Calculated properties

| formula | space group | case | theory | min. optical phonon freq. at Γ (imag. as negative) [1/cm] |
|---|---|---|---|---|
| ordered Zn0.5Cd0.5Se0.25Te0.75 | C2 | constrained to the Zn2Cd2STe3 lattice | r2SCAN meta-GGA | 41.20 |